* Mg4Mn3S6Se (R3m, No. 160), at the lattice parameters of Mg4Hg3S6Se: HSE06 net magnetization 1.07 μB/atom
* monoclinic iron(III) niobate (P2/c, No. 13), +2% equibiaxial strain in (001): mBJ net magnetization 0.83 μB/atom